Computed values

Formula; Symmetry; System; Functional; Remark; Result
CaAg4Al6; P-6m2; Cd substituting for Ag (9-fold site), 1 in 12; HSE03; -; density of states N(E) averaged over approximately E_F ± 0.4 eV 0.266 states/eV per atom
HgZn3SeTe3; R3m; -; vdW-DF2; -; E_f -0.40 eV/atom
intermetallic Sr3Ni4Cu4; I-42m; Ca substitutional on Sr (Ca_Sr), 1/9 substitution; HSE06; doubtful: the average over energy may be far from the value at the Fermi level itself, and can even change the other way; density of states N(E) averaged over approximately E_F ± 0.4 eV 0.259 states/eV per atom
platinum aluminum silicide (Pt5AlSi); P4/mmm; neutral Pt antisite on the Al site (Pt_Al), 28-atom supercell, referenced to the pure elements; HSE06; doubtful: it includes the strain energy of another functional's geometry; formation energy E_f 3.70 eV